Computed values

- CdI2-type HfS2, substitutional Ag on the Hf site: r²SCAN+rVV10 distance from the Ag atom to its nearest neighbour, S (charge +1) 2.48 Å, displacement of the Ag atom from the lattice site (charge +1) 0.01 Å, distance from the Ag atom to its nearest neighbour, S (charge 0) 2.46 Å, displacement of the Ag atom from the lattice site (charge 0) 0.00 Å, distance from the Ag atom to its nearest neighbour, S (charge -2) 2.56 Å, displacement of the Ag atom from the lattice site (charge -2) 0.00 Å